## O10 Ti1 U1 V2 (space group Fddd, #70)
r2SCAN meta-GGA results
magnetic moment per atom: 0.00 Bohr magnetons per atom

## CsKTe3 (space group Imm2)
r2SCAN+rVV10 results
magnetic moment per atom: 0.00 Bohr magnetons per atom

## Au1 Co2 Li1 O4 (space group P-3m1, #164)
r2SCAN+U results
magnetic moment per atom: 0.00 Bohr magnetons per atom

## Lu4 Nb2 O11 (space group P2, #3)
r2SCAN meta-GGA results
magnetic moment per atom: 0.00 Bohr magnetons per atom